Simulation summary

(2×1) reconstruction of clean Ge(001), band of the Si-H stretch of SiH bonded to two Cl and Ge (one mode per cell) at the reacting site after the step SiH2Cl2(g) → SiHCl2* + H* (at the two atoms of one dimer (bare Ge and bare Ge)), 2.6 nm² cell | PBEsol (remark: the product may have lower forms) | mean length of the stretching bonds 1.497 Å
H_i defect in amorphous In-Sn-Zn oxide, cation ratio In:Sn:Zn = 3:1:2, mean over O sites bonded to 2 In + 1 Sn + 1 Zn | r2SCAN (remark: a learned potential made the glass; not checked against measurements) | energy relative to the average O site (charge +1) 0.12 eV
antimonselite (Sb2Se3), arsenic interstitial defect (As_i), in the growth that favours it most, with chemical potentials relative to the elements of 0 eV for As | r²SCAN+rVV10 with HSE06 band edges (remark: a lower state may be missing; not checked against measurements) | formation energy with Fermi level at valence band top (charge -3) 4.69 eV | formation energy with Fermi level in mid gap 1.27 eV
NiSi in Pnma, no. 62, MnP-type structure, axes b < a < c, in uniaxial strain normal to (001), lateral lattice held | PBEsol (remark: not well converged with the k-mesh, so an early peak may not be real; past the first instability in r2SCAN) | true tensile stress (at 12% tensile strain) 19.9 GPa | true tensile stress (at 15% tensile strain) 21.8 GPa | true tensile stress (at 16.9% tensile strain) 21.9 GPa
a bilayer of WSSe (S-W-Se from the bottom) on WSSe (Se-W-S from the bottom) sliding from AbA BcB to AbA CaC stacking, at +4% biaxial strain, sites lettered from the bottom, anions in capitals | optB86b-vdW (remark: not checked against measurements) | lattice constant (fixed at the lone layer's with this strain) 3.361 Å | change in the electrostatic potential step (vacuum above minus below) 158.6 mV | switchable 2D polarization (half the magnitude of the change in the vertical dipole per area) 0.702 pC/m | 2D elastic constant C11 of one layer 102.6 N/m | 2D elastic constant C12 of one layer 20.8 N/m
aqueous conversion of [Ru(C2O4)2(H2O)2]²⁻ (octahedral, singlet, ligand bound by 4 carboxyl O) to [Ru(C2O4)2(H2O)3]²⁻ (octahedral, singlet, ligand bound by 3 carboxyl O), balanced by liquid water; ligand, in any protonation state: oxalate | LC-ωPBE-D3(BJ)/SMD//B3LYP-D4 with no outer waters (remark: not checked against measurements) | standard Gibbs energy change at 25 °C 29.6 kJ/mol
reaction CH2CHCH2* → CH2CHCH* + H* on Ni-terminated δ-Ni2Si(100) (axes b < a < c) precovered with 11.5 Si per nm², 1.05 nm² cell | RPBE//rev-vdW-DF2 (remark: the surface itself rearranges; the barrier may be too high, as the path starts above the reactants' lowest state) | activation barrier from the adsorbed reactant 1.43 eV
gas-phase reaction between Pt(CH3)2(CO)2 and CH3 yielding Pt(CH2)(CH3)(CO)2 and CH4 by abstraction | ωB97X-D3(BJ) | C-H distance (reacting bond in the first reactant) 1.10 Å | C-H Mayer bond order (reacting bond in the first reactant) 0.95 | Hirshfeld charge on the Pt in the first reactant 0.27 e | Hirshfeld charge on the C at the reaction site in the first reactant -0.26 e
N_O defect near the interface between amorphous HfO2 and the amorphous InGa3Zn2O8 beneath it, 5.5 Å into the amorphous HfO2 from interface 1, at a site bonded to 4 Hf | HSE06 (remark: one site in one model; includes a wider rearrangement of the stack; not converged with the cell's size; this method missed its lab check) | transition level above valence band of amorphous InGa3Zn2O8 (+5/+4) 2.05 eV | transition level below conduction band of amorphous InGa3Zn2O8 (+5/+4) 0.81 eV | transition level above valence band of amorphous HfO2 (+5/+4) 1.53 eV | transition level below conduction band of amorphous HfO2 (+5/+4) 4.03 eV | transition level above valence band of amorphous InGa3Zn2O8 (+4/+2) 2.41 eV | transition level below conduction band of amorphous InGa3Zn2O8 (+4/+2) 0.45 eV
amorphous gallium-zinc oxide (1:5 Ga:Zn), O atom (bonded to 4 Zn at 1.97 to 2.14 Å), defect-free, quenched sample 5 | r2SCAN (remark: such values missed their lab check; a learned potential made the glass) | quadrupole coupling C_Q of ¹⁷O -1.75 MHz | field-gradient asymmetry η 0.89
monoclinic HfO2 in P21/c, In on Hf's site next to Mg on Hf's site, charge -1, atom: O with 1 O at 1.50 Å, 1 Mg at 2.06 Å and 1 Hf at 2.21 Å, 2.1 Å from the defect | r2SCAN | Bader charge of O (ground state) -0.74 e | change in the Bader charge of O (from the perfect crystal) 0.55 e
amorphous Ga2O3, Ga atom (neighbours O at 1.84, 1.84 and 1.94 Å; H at 1.54 Å; nearest metal Ga at 2.92 Å; 1.54 Å from the defect) at an O vacancy with one H 3.0 Å away (charge -1; as H on metal; the missing O was bonded to 3 Ga; the metals nearest to the vacant site are Ga at 1.5 Å, Ga at 1.8 Å, Ga at 2.3 Å, Ga at 3.2 Å and Ga at 3.5 Å) | LAK on r²SCAN geometries (remark: such values missed their lab check; a learned potential made the glass; metals trap two of the electrons) | quadrupole coupling C_Q of ⁷¹Ga -24.6 MHz | field-gradient asymmetry η 0.72